Computed values

compound; symmetry; functional; result
Y3RhIr2Zn2Sn; Amm2; r2SCAN; "unscreened plasma energy of free electrons 3.07 eV; least unscreened plasma energy over polarisations 2.69 eV; lowest plasmon 14.66 eV; plasmonic quality −ε1/ε2 at 633 nm 0.12; sunlight absorbed by an opaque piece 40 %; daylight through a 10 nm film 26 %"
CaLa2Sb2; P4/mbm; r2SCAN+rVV10; "unscreened plasma energy of free electrons 1.52 eV; least unscreened plasma energy over polarisations 1.28 eV; lowest plasmon 13.12 eV; sunlight absorbed by an opaque piece 60 %; daylight through a 10 nm film 38 %; width of hyperbolic range 0.00 eV"
ScZrCu2Sn2; P3m1; r2SCAN; "unscreened plasma energy of free electrons 2.62 eV; lowest plasmon 14.56 eV; sunlight absorbed by an opaque piece 50 %; daylight through a 10 nm film 24 %; width of hyperbolic range 0.00 eV; mean interband ε2 from 800 to 2500 nm 19"
L12 MnZn3; -; r2SCAN; "unscreened plasma energy of free electrons 4.49 eV; lowest plasmon 13.87 eV; plasmonic quality −ε1/ε2 at 633 nm 0.08; sunlight absorbed by an opaque piece 38 %; daylight through a 10 nm film 16 %; mean interband ε2 from 800 to 2500 nm 34"
Mn3InC; Pm-3m; r2SCAN; "unscreened plasma energy of free electrons 2.32 eV; lowest plasmon 14.70 eV; sunlight absorbed by an opaque piece 50 %; daylight through a 10 nm film 26 %; mean interband ε2 from 800 to 2500 nm 24"
AgNiS2; R-3m; r2SCAN; "unscreened plasma energy of free electrons 2.46 eV; least unscreened plasma energy over polarisations 0.55 eV; lowest plasmon 18.30 eV; sunlight absorbed by an opaque piece 58 %; daylight through a 10 nm film 37 %; width of hyperbolic range 0.24 eV"
Ag6ZnGa8; R-3; r2SCAN; "unscreened plasma energy of free electrons 5.47 eV; least unscreened plasma energy over polarisations 4.49 eV; lowest plasmon 11.51 eV; plasmonic quality −ε1/ε2 at 633 nm 0.81; sunlight absorbed by an opaque piece 23 %; daylight through a 10 nm film 15 %"
Ta14NbIr; Cmmm; r2SCAN; "unscreened plasma energy of free electrons 5.50 eV; least unscreened plasma energy over polarisations 4.35 eV; lowest plasmon 22.35 eV; plasmonic quality −ε1/ε2 at 633 nm 0.20; sunlight absorbed by an opaque piece 34 %; daylight through a 10 nm film 25 %"
Ti2ZnSn; I4/mmm; r2SCAN; "unscreened plasma energy of free electrons 4.10 eV; least unscreened plasma energy over polarisations 3.71 eV; lowest plasmon 15.28 eV; sunlight absorbed by an opaque piece 48 %; daylight through a 10 nm film 27 %; width of hyperbolic range 0.00 eV"
MnNiRh2; P4/mmm; r2SCAN; "unscreened plasma energy of free electrons 4.67 eV; lowest plasmon 8.87 eV; plasmonic quality −ε1/ε2 at 633 nm 0.53; sunlight absorbed by an opaque piece 27 %; daylight through a 10 nm film 16 %; mean interband ε2 from 800 to 2500 nm 78"
La6RhAg5; Cmmm; r2SCAN; "unscreened plasma energy of free electrons 3.68 eV; least unscreened plasma energy over polarisations 3.35 eV; lowest plasmon 10.70 eV; sunlight absorbed by an opaque piece 42 %; daylight through a 10 nm film 28 %; width of hyperbolic range 0.00 eV"
Ru2Zn6Ge; C2/m; r2SCAN; "unscreened plasma energy of free electrons 4.37 eV; least unscreened plasma energy over polarisations 2.75 eV; lowest plasmon 15.69 eV; sunlight absorbed by an opaque piece 44 %; daylight through a 10 nm film 23 %; width of hyperbolic range 0.00 eV"
CuRh2Se4; C2/m; r2SCAN; "unscreened plasma energy of free electrons 3.12 eV; least unscreened plasma energy over polarisations 2.65 eV; lowest plasmon 20.40 eV; sunlight absorbed by an opaque piece 48 %; daylight through a 10 nm film 22 %; width of hyperbolic range 0.00 eV"
Tm2In; P6_3/mmc; r2SCAN; "unscreened plasma energy of free electrons 3.23 eV; least unscreened plasma energy over polarisations 2.87 eV; lowest plasmon 13.27 eV; plasmonic quality −ε1/ε2 at 633 nm 0.25; sunlight absorbed by an opaque piece 46 %; daylight through a 10 nm film 32 %"
Sc2Rh5SnGe2; P4/mbm; r2SCAN; "unscreened plasma energy of free electrons 3.81 eV; least unscreened plasma energy over polarisations 1.91 eV; lowest plasmon 18.31 eV; sunlight absorbed by an opaque piece 45 %; daylight through a 10 nm film 25 %; width of hyperbolic range 0.00 eV"
GdRuSi; P4/nmm; r2SCAN; "unscreened plasma energy of free electrons 3.38 eV; least unscreened plasma energy over polarisations 3.09 eV; lowest plasmon 16.96 eV; sunlight absorbed by an opaque piece 51 %; daylight through a 10 nm film 30 %; width of hyperbolic range 0.00 eV"
Ba2RuPtP; P4/nmm; r2SCAN+rVV10; "unscreened plasma energy of free electrons 2.35 eV; least unscreened plasma energy over polarisations 1.16 eV; lowest plasmon 10.46 eV; sunlight absorbed by an opaque piece 60 %; daylight through a 10 nm film 42 %; width of hyperbolic range 0.00 eV"
SrPdPtGa2; P4/nmm; r2SCAN; "unscreened plasma energy of free electrons 4.91 eV; least unscreened plasma energy over polarisations 3.48 eV; lowest plasmon 12.09 eV; plasmonic quality −ε1/ε2 at 633 nm 1.2; sunlight absorbed by an opaque piece 29 %; daylight through a 10 nm film 38 %"
ordered Ba3PBr1.5Cl0.5; C2/m; r2SCAN+rVV10; "unscreened plasma energy of free electrons 2.92 eV; least unscreened plasma energy over polarisations 2.86 eV; lowest plasmon 1.41 eV; width of clear window above plasmon 0.63 eV; sunlight absorbed by an opaque piece 69 %; daylight through a 10 nm film 79 %"
Sc6MnAl2; P-62m; r2SCAN; "unscreened plasma energy of free electrons 2.47 eV; least unscreened plasma energy over polarisations 1.42 eV; lowest plasmon 13.61 eV; plasmonic quality −ε1/ε2 at 633 nm 0.04; sunlight absorbed by an opaque piece 46 %; daylight through a 10 nm film 34 %"
Zr3Cu2; I4/mmm; r2SCAN; "unscreened plasma energy of free electrons 4.16 eV; least unscreened plasma energy over polarisations 2.86 eV; lowest plasmon 15.61 eV; plasmonic quality −ε1/ε2 at 633 nm 0.06; sunlight absorbed by an opaque piece 39 %; daylight through a 10 nm film 20 %"
TbNb6Sn6; P6/mmm; r2SCAN; "unscreened plasma energy of free electrons 2.32 eV; least unscreened plasma energy over polarisations 2.03 eV; lowest plasmon 17.14 eV; sunlight absorbed by an opaque piece 45 %; daylight through a 10 nm film 25 %; width of hyperbolic range 0.00 eV"
LaPd2Ga5; Immm; r2SCAN; "unscreened plasma energy of free electrons 5.11 eV; least unscreened plasma energy over polarisations 4.36 eV; lowest plasmon 13.53 eV; plasmonic quality −ε1/ε2 at 633 nm 0.13; sunlight absorbed by an opaque piece 37 %; daylight through a 10 nm film 19 %"
PtSnTe4; P2/m; r2SCAN+rVV10; "unscreened plasma energy of free electrons 2.39 eV; least unscreened plasma energy over polarisations 2.12 eV; lowest plasmon 17.60 eV; sunlight absorbed by an opaque piece 43 %; daylight through a 10 nm film 18 %; width of hyperbolic range 0.00 eV"